crystal, space group, method, remark, net spin moment [μ_B/atom]
trigonal GaTeCl, P3m1, HSE06+D3, -, 0.00
cubic palladium arsenide PdAs3, Im-3, r²SCAN+rVV10, -, 0.00
TlAgTe, F-43m, r²SCAN, -, 0.00
orthorhombic lithium neodymium titanium oxide LiNdTi2O6, Pbcm, r²SCAN, 4f moments left out, 0.00
tetragonal intermetallic Ac2IrTl4In4, I4/mmm, r²SCAN, -, 0.00
tetragonal copper indium telluride CuInTe2, I-42d, r²SCAN, -, 0.00
beta-GaSe, P63/mmc, vdW-DF-cx, -, 0.00
orthorhombic barium zinc chloride BaZnCl4, Pnna, r²SCAN+rVV10, -, 0.00
rhombohedral barium tungsten oxide Ba3W2O9, R-3c, GGA-PBEsol, -, 0.00
SbTe, Fm-3m, r²SCAN, -, 0.00
tetragonal yttrium zirconium antimonide YZrSb, I4/mmm, r²SCAN+rVV10, the magnetic order is undecided, 0.11
monoclinic FeGeS, P21/c, r²SCAN, -, 0.00
tetragonal BaScO2F, P4/mmm, r²SCAN, -, 0.00
hexagonal calcium gold phosphide CaAuP, P63/mmc, r²SCAN+rVV10, -, 0.00
Cs2Cu3Se3, Cm, r²SCAN+rVV10, -, 0.00
KAg2NbS4, I-42m, GGA-PBE, -, 0.00
tetragonal lanthanum silver antimonide LaAgSb2, P4/nmm, r²SCAN+rVV10, -, 0.00
IrSn2, I4/mcm, r²SCAN, -, 0.00
rhombohedral thallium bismuth titanium oxide TlBiTi2O6, R3m, HSE, -, 0.00
Hf2NbHS6, R3m, r²SCAN+D4, -, 0.00
orthorhombic BeP2O6, C2221, r²SCAN+rVV10, -, 0.00
orthorhombic Ba2NbO3N, Imm2, r²SCAN, -, 0.00
orthorhombic cesium mercury iodide CsHgI3, Pmm2, r²SCAN+rVV10, -, 0.00
ZrO2, P21/m, r²SCAN, -, 0.00
cubic magnesium palladium arsenide Mg2PdAs, Fm-3m, r²SCAN, -, 0.00
Li2Mg2S3, Imm2, r²SCAN, -, 0.00
triclinic SiClF2, P-1, r²SCAN+rVV10, -, 0.00
InAlWO6, P42nm, r²SCAN, -, 0.00
K3As, P63/mmc, r²SCAN, -, 0.00
tetragonal silver zinc indium telluride AgZn2InTe4, I-42m, r²SCAN+rVV10, -, 0.00
cubic SrF2, -, HSE, -, 0.00
tetragonal titanium iron carbide Ti2FeC, I4mm, GGA-PBE, -, 0.00